Calculated properties

crystal	symmetry	case	method	remark	CBO vs rutile TiO$_{2}$ (G0W0, most stable facet) [eV]
SmInO3	Pnma	(121) surface	band alignment in G0W0 (on r²SCAN's bands)	about 0.6 eV more on a face of like energy; 4f levels left out	1.70